First-principles data

## Fe1 Ni1, thin film exposing the (110) face, parent-cubic {100} orientation, thickness of about 9 Å, with replacement of the outermost iron by aluminum
DFT (PBE) results
mean NN distance: 2.503 Å
thickness t measured between outermost atomic centres: 7.228 Å
distance from a substituted site to the nearest host atom in the film: 2.523 Å

## Al2 Mg1(11-20) slab in #164, film 7.4 angstroms in thickness
DFT-LDA results
mean NN distance: 2.786 Å
vertical distance between the film's topmost and bottommost nuclei: 6.117 Å
minimum distance between any two atoms: 2.725 Å